formula; symmetry; functional; result
orthorhombic Ca2PtY; No. 38; r²SCAN; "interband ε2 (0.5 eV) 55; interband ε2 (0.75 eV) 50; interband ε2 (1 eV) 37; interband ε2 (1.25 eV) 28; interband ε2 (1.5 eV) 19; interband ε2 (2 eV) 9.3"
orthorhombic GaIn2Mg8; No. 71; r²SCAN; "permittivity at 633 nm (ε1) -28; permittivity at 633 nm (ε2) 40"
Y3Pt7Cu2; R-3m; r²SCAN; "plasma frequency 2.93 eV; rms Fermi velocity 3.11 ×10⁵ m/s; resistivity times mean free path 18.8 ×10⁻¹⁶ Ω m²; lowest plasma frequency 2.78 eV; highest plasma frequency 3.00 eV; resistivity times mean free path along best axis 18.5 ×10⁻¹⁶ Ω m²"
monoclinic Ba2IrS; No. 11; r2SCAN+rVV10; "mean Bader basin volume (Ba) 28.2 Å³; mean Bader basin volume (Ir) 33.2 Å³; mean Bader basin volume (S) 34.2 Å³"
cubic Fe4HfTi; No. 216; r2SCAN+SOC; "orbital moments (spins along a, Hf) -0.024 μB; orbital moments (spins along a, Ti) -0.028 μB; orbital moments (spins along a, Fe) 0.039 μB"
orthorhombic Ga2RhSc; No. 63; r²SCAN; "electrons per atom (filled shells, Ga 4p) 2.3; band centre from the Fermi level (filled shells, Ga 4p) -3.18 eV"
orthorhombic Cl4CuLi2Tl; No. 63; HSE06; calculated band gap 2.99 eV
monoclinic Cu3(PO4)2 (copper phosphate); No. 14; r²SCAN; "energy above hull 7 meV/atom; cohesive energy 4.83 eV/atom; density 4.63 g/cm³"